Computed values

At the PET-MAD-S 1.6 (machine-learned potential) level, a neutral arsenic monovacancy (VAs) in trigonal Hf<sub>6</sub>PdAs<sub>2</sub> (P31m) (relative to the pure elements, supercell of 27 atoms) shows a defect formation energy of 4.46 eV.
According to LAK, a neutral germanium interstitial (Ge<sub>i</sub>) in monoclinic YAlGe<sub>2</sub>O<sub>7</sub> (C2) (relative to the pure elements, supercell of 33 atoms) (remark: doubtful: it includes the strain energy of another functional's geometry) has a defect formation energy of 4.75 eV.
According to r2SCAN, a neutral selenium monovacancy (VSe) (site 2 of 6) in trigonal NbWSe<sub>3</sub>Te (P3m1) (relative to the pure elements, supercell of 48 atoms) (remark: doubtful: it includes the strain energy of another functional's geometry) has a defect formation energy of 3.72 eV.
According to PBEsol, a neutral niobium-on-tantalum antisite defect (NbTa) in tetragonal TiTaNbRu<sub>3</sub> (P4mm) (relative to the pure elements, supercell of 24 atoms) has a defect formation energy of 0.31 eV.
At the HSE06 level, a neutral germanium-on-selenium antisite defect (GeSe) (site 1 of 8) in monoclinic SnGeSe<sub>2</sub> (Cm) (relative to the pure elements, supercell of 48 atoms) (remark: doubtful: it includes the strain energy of another functional's geometry) shows a defect formation energy of 1.55 eV.
According to PBEsol, a neutral Ga-on-Cu antisite in YCu4Ga8 (C2/m) (26-atom cell, from the pure elements) has a defect formation energy of 1.03 eV.
At the WC level, a neutral selenium-on-tellurium antisite defect (SeTe) (site 1 of 2) in monoclinic Cd<sub>6</sub>SSe<sub>3</sub>Te<sub>2</sub> (Pm) (relative to the pure elements, supercell of 24 atoms) (remark: doubtful: it includes the strain energy of another functional's geometry) shows a defect formation energy of -0.39 eV.
At the LDA level, a neutral hydrogen interstitial defect (H<sub>i</sub>) in orthorhombic Mg<sub>3</sub>GaSn<sub>4</sub> (Pmmm) (relative to the pure elements, supercell of 32 atoms) (remark: doubtful: it includes the strain energy of another functional's geometry) shows a defect formation energy of 0.54 eV.